DFT results

SrPd₃In₂ (P6mm); DFT (PBEsol); resistivity at 300 K of a square wire 8 nm wide: 9.6 μΩ cm
NaTl-type LiZn (Fd3̄m); r2SCAN meta-GGA; formation energy: -0.21 eV/atom